Simulation summary

With ωB97M-V//ωB97X-D3(BJ), we obtain for gas-phase elimination of atomic fluorine from FeF2(CO)2⁺ yielding FeF(CO)2⁺ (remark: not checked against measurements; a ground state's spin is unsure) a dissociation energy (T = 0 K) of 2.92 eV.

Calculations on gas-phase elimination of atomic hydrogen from WHCl4⁺ yielding WCl4⁺ with ωB97M-V//ωB97X-D3(BJ) (remark: not checked against measurements) yield a dissociation energy (T = 0 K) of 1.76 eV.

Calculations on the gas-phase dissociation GeMe3Cl⁻ (in loosely held pieces) → GeMe2Cl + CH3⁻ with ωB97M-V//ωB97X-D3(BJ) (remark: not checked against measurements; the ion is at best metastable; a dipole-bound anion wouldn't show in this basis) yield a dissociation energy (T = 0 K) of 2.93 eV.

With ωB97M-V//ωB97X-D3(BJ), we obtain for the dissociation of SeO2F⁻ into SeO2 and F⁻ in the gas phase (remark: not checked against measurements) a dissociation energy (T = 0 K) of 2.88 eV.

Calculations on the gas-phase dissociation GaH2(OiPr)⁻ → GaH2 + OiPr⁻ with ωB97M-V//ωB97X-D3(BJ) (remark: not checked against measurements) yield a dissociation energy (T = 0 K) of 2.55 eV.

Calculations on the gas-phase dissociation InMe2(CH2Ph)⁻ → InMe(CH2Ph)⁻ + CH3 with ωB97M-V//ωB97X-D3(BJ) (remark: not checked against measurements) yield a dissociation energy (T = 0 K) of 1.64 eV.

Calculations on the gas-phase dissociation W(OMe)4⁻ → W(OMe)3⁻ + OCH3 with ωB97M-V//ωB97X-D3(BJ) (remark: not checked against measurements) yield a dissociation energy (T = 0 K) of 4.18 eV.

Calculations on gas-phase elimination of atomic iodine from HfI3⁺ yielding HfI2⁺ with ωB97M-V//ωB97X-D3(BJ) (remark: not checked against measurements; includes a large, rough spin-orbit shift) yield a dissociation energy (T = 0 K) of 3.50 eV.